DFT results

1. Ta4WCN4 (No. 156): PET-OMat-S (machine-learned potential) bulk modulus B0 333 GPa
2. InGa2AlSb4 (No. 25): DFT-PBEsol bulk modulus B0 50 GPa